α-cristobalite SiO2(101) with 4.9 single silanols per nm², band of the Hf-O stretch of OH bonded to Hf (mixed with the bend of OH bonded to Hf; the higher in wavenumber of 2 such; one mode per cell) at the reacting site before the step Hf-O-H* + HfCl4 → Hf-O-HfCl3* + HCl (earlier: HfCl4 binds at O-H and loses Cl as HCl, then H2O replaces the grafted group's Cl with OH, releasing HCl (three times)), 1.6 nm² cell / r²SCAN+rVV10 (remark: not checked against measurements; less sure, as it couples to atoms that were held) / IR intensity per cell with the field normal to the surface: 0.7 km/mol
Si(111), with one H on each top Si atom, band of the C-C stretch of CH3 bonded to C (mixed with the rock of CH3 bonded to C; the higher in wavenumber of 2 such; 3 modes per cell) at the reacting site after the step Si-H* + Hf(NEtMe)4 → Si-Hf(NEtMe)3* + HNEtMe, 1.2 nm² cell / PBEsol (remark: not checked against measurements; the product may have lower forms) / IR intensity per cell with the field normal to the surface: 1.2 km/mol
β-Si3N4(0001) with 6.0 NH2 and 6.0 NH per nm², band of the Si-N stretch of NH2 bonded to Hf and Si (mixed with the motion of the slab's own bonds; 5 modes per cell) at the reacting site before the step N-HfCl3* + NH3 → N-HfCl2(NH2)* + HCl (earlier: HfCl4 binds at N-H and loses Cl as HCl), 1.5 nm² cell / PBEsol (remark: not checked against measurements; rough, from few k-points) / in-plane IR intensity per cell (x + y): 1100 km/mol